Computed values

Crystal  Symmetry  Case  Method  Remark  Surface energy [J/m²]
ZrAl3-type Pd3Tl  I4/mmm  (112) slab  r²SCAN  -  1.30
BaCuSi  P213  (100) slab  r²SCAN+rVV10  -  0.93
Hf12O23  Cm  (001) slab  r²SCAN  -  1.04
CdSc4Hf(AsO4)6  C2  (031) surface  r²SCAN  -  1.15
RePt6Ge  Fm-3m  (110) slab  r²SCAN  -  1.52
TaNi5Be2  P4/mmm  (112) slab, no spin  r²SCAN  -  2.22
Ca5LuGe3  Imm2  (031) surface  GGA-PBEsol  -  0.62
Li2Rh2ZnAl2Si  P-4m2  (001) slab  r²SCAN  -  1.24
MnCoGe2  P21  (10-1) slab  r²SCAN  -  0.95
MgTiO3  P21/c  (012) surface  r²SCAN  -  1.14
Ca2B2S5  C2/c  (010) slab  r²SCAN  -  0.43
Co2GeSi  P21  (100) slab, no spin  r²SCAN  -  1.59
Ta2Be17  R-3m  (12-32) slab  r²SCAN  -  2.79
Mo6Ni16Si7  Fm-3m  (111) surface, no spin  r²SCAN  -  2.30
SrLa2Y2Al2SiO12  I41/acd  (211) slab  r²SCAN  -  1.58
TiV2O7  C2/c  (100) slab  r²SCAN  -  0.35
Sr9O6N2  P-31m  (2-1-11) surface  r²SCAN  may be polar  0.74
Mg2SnSiN4  Pc  (230) surface  r²SCAN+rVV10  may be polar  2.26
PbZrO4  P2/c  (100) slab  r²SCAN  -  1.37
CuBe  Pm-3m  (210) surface  r²SCAN  -  2.17
CuAl2O4H  R-3m  (0001) slab  r²SCAN+U  may be polar  3.09
TlLu7Ge4O20  Pc  (110) slab  r²SCAN  -  1.11
ScInO3  R3c  (11-20) surface  r²SCAN  -  1.56
Ca9Sc2O12  C2/m  (20-1) slab  r²SCAN  may be polar  1.33